Q: What does MVS give for a film with its surfaces parallel to the (100) planes of Ga3ZnLa (about 9 Å thick, with indium in place of the outermost gallium)?
A: The computed band gap Eg is 0.00 eV.

Task: estimate the HSE03 result for Al4Pt3TiY2 in P-4m2.
Answer: average DOS within approximately ±0.4 eV of the Fermi level 0.584 states/eV per atom

Task: estimate the r²SCAN+rVV10 result for a neutral Ge monovacancy (site 7 of 7) in Sn2Si5Ge7 in P1 (28-site supercell, all Δμ = 0 relative to the elemental phases).
Answer: energy of formation 2.31 eV

Task: estimate the HSE06 result for a neutral Co monovacancy (15-fold site) in Co5Si3 in P6_3/mcm (32-atom supercell).
Answer: average DOS within approximately ±0.4 eV of the Fermi level 0.157 states/eV per atom, spin polarization near EF 21.33 %, total magnetic moment per cell 21.02 μB and highest spin magnetic moment among all atomic sites 1.421 μB

Task: estimate the r2SCAN result for a freestanding sheet of CrOCl in Pmmn (N = 2 layers).
Answer: highest spin magnetic moment among all atomic sites 2.912 μB

Q: What does r2SCAN give for a freestanding sheet of VSb3Se8 in R-3m (N = 2 layers)?
A: The total magnetic moment per atom is 0.16 μB/atom.

Task: estimate the r²SCAN+rVV10 result for an UNa4O5(0 0 1) slab in I4/m (6.9 Å thick).
Answer: ionization potential (IP) 4.12 eV

Task: estimate the r2SCAN result for a film with its surfaces parallel to the (100) planes of ZrBaN2 (about 10 Å thick, with lead in place of the outermost barium).
Answer: ionization potential (IP) 4.14 eV

Q: What does r2SCAN give for Cl substituting for S (next to 3 Sn) in WSn3S4Se4 in R3m (1 in 8)?
A: The lattice parameter a is 7.662 angstrom, the lattice constant c is 18.19 angstrom, the avg. dopant–NN distance (3 neighbors) is 2.841 angstrom and the ΔV/V (per-atom volumes) is 1.920 %.

Q: What does SevenNet-l3i5 (machine-learned potential) give for NiCoCeLaN in Imma?
A: The VRH shear modulus G is 29.95 GPa, the E_VRH is 81.73 GPa, the highest zone-center phonon frequency of the computed cell is 635.3 cm^-1, the mixing energy relative to La2CoNiN and Ce2CoNiN in the P4/mmm structure is 10.75 meV/atom, the νH is 0.364 and the longitudinal sound velocity vl (polycrystalline) is 4.329 km/s.

Task: estimate the PBEsol result for a film with its surfaces parallel to the (110) planes of Zn3PtCa (approximately 10 Å in thickness, {112}-oriented in the parent tetragonal frame, lithium in place of the outermost calcium).
Answer: computed band gap Eg 0.00 eV

Q: What does HSE12s give for PtRhY in C2/m?
A: The average DOS within approximately ±0.4 eV of the Fermi level is 0.614 states/eV per atom.